{"formula": "gas-phase ion-pair formation e⁻ + Te2 → Te⁺ + Te⁻ + e⁻", "case": "parent molecule: ditellurium", "xc": "PBE0-D3(BJ)//ωB97X-D3(BJ)", "remark": "not checked against measurements", "thermochemical threshold E_th(0 K) [eV]": 9.64}
{"formula": "free-standing (100) slab of tetragonal (P42/nmc) ZrO₂ with 8 cation layers", "case": "3.6 × 3.6 × 5.2 Å cell setting, surface peroxide formed by adding 3 O per face per 37 Å² cell", "xc": "r2SCAN on r2SCAN+rVV10 geometries", "remark": "not checked against measurements; it may have no barrier to the lower form; rough, as the bare film leaves this phase; only metastable", "adsorption energy per O atom as peroxide, relative to the bare film and O₂ (negative if favorable) [eV]": 0.713}
{"formula": "hydroxylated monoclinic HfO₂(1̄11) surface (2.3 terminal OH/nm², 2.3 bridging OH/nm²)", "case": "surface Hf atom (bonded to 6 O, and to F of the adsorbate; 1.6 Å below the adsorbate-free surface's top heavy atom) beside reacted CF2 (split into CHF (with H from the slab, on O) and F (on Hf)), surface concentration Γ = 0.76 nm⁻²", "xc": "HSE06 ΔSCF on r2SCAN+rVV10 geometries", "remark": "its lab check passed, but had no case like this; its calibration, in a metal, may not carry over; other products may be lower; less sure for a transition metal in a compound", "E_B(Hf 4f7/2) (adsorbate-free surface E_vac = 0, calibrated to one experimental line) [eV]": 21.54}
{"formula": "reactant complex of the gas-phase abstraction Ir(EtCp)(cod) + H → Ir(cyclo[C(CH2CH2)CHCHCHCH])(cod) + H2", "case": "doublet; cod: 1,5-cyclooctadiene", "xc": "r2SCAN-D4//ωB97X-D3(BJ)", "remark": "not checked against measurements", "ΔH_298 with respect to the isolated reactants [kJ mol⁻¹]": -1.3}
{"formula": "corundum (aluminum(III) oxide)", "case": "interstitial Rh atom (Rhᵢ), total magnetic moment 1 μB for q = 0 and 0 μB for q = -1", "xc": "hybrid DFT (HSE06)", "remark": "one vibration describes it poorly; such barriers missed their lab check, and real ones can be far lower", "classical thermal barrier for electron capture from the 1D configuration-coordinate model, starting charge state 0 [eV]": 0.09, "non-radiative electron-capture barrier by Marcus theory, starting from charge state 0 [eV]": 0.02, "ΔE_b for h⁺ capture (Marcus), initial charge state -1 [eV]": 2.03}
{"formula": "hydroxylated α-cristobalite SiO₂(101) (single silanols, 4.9 OH/nm²)", "case": "Hf atom (in C6H21HfN3O4Ta; bonded to 3 N and O) of the adsorbed product of the step Ta-O-H* + Hf(NMe2)4 → Ta-O-Hf(NMe2)3* + HNMe2 (earlier: TaCl5 binds at O-H and loses Cl as HCl, then H2O replaces the grafted group's Cl with OH, releasing HCl (four times)), surface concentration Γ = 0.61 nm⁻²", "xc": "r2SCAN on r2SCAN+rVV10 geometries", "remark": "the product may have lower forms", "ground-state Bader charge of Hf [e]": 2.35, "net Bader charge of the core-ionized hafnium atom, core-hole charge included [e]": 2.37, "increase in the adsorbate's Bader electron population with the core hole (an overestimate of the charge transfer)": 0.09}
{"formula": "pseudomorphic Ru on monolayer MoS2", "xc": "DFT (PBEsol)", "remark": "the same calculation in r2SCAN+rVV10 missed its lab check on wetting", "ΔE per atom for adding monolayer 1 from unstrained bulk metal (< 0 for wetting) [eV]": 2.46, "film growth energy per atom for monolayer 2, referenced to the relaxed bulk metal [eV]": 1.19, "film growth energy per atom for monolayer 3, referenced to the relaxed bulk metal [eV]": 0.75, "γ(1 ML/substrate) − γ(bare substrate), with μ_metal = E_bulk [J m-2]": 4.61, "adsorption energy per atom of the first monolayer, free-atom reference (positive = exothermic) [eV]": 5.31}
{"formula": "a Si dangling bond (backed by three N) near the interface of Si3N4 on the polar faces of GaN", "case": "1.0 Å into the amorphous Si3N4 from interface 2, the N face, (000-1), of GaN against Si3N4, total charge 0, reaction: Si• + H2 → Si-H + H", "xc": "HISS", "remark": "one path at one site in one model; not checked against measurements", "E_IS relative to neutral DB + H₂(g) [eV]": 0.13, "E_TS relative to neutral DB + H₂(g) [eV]": 0.70, "energy of the separated products relative to the separated reactants [eV]": 0.49}